Calculated properties

With WC, we obtain for BaCa4O6Sr in #12 (remark: doubtful: it includes the strain energy of another functional's geometry) a SrCa2O3–BaCa2O3 mixing energy (P-3m1 endmembers as reference) of 8.140 meV atom⁻¹.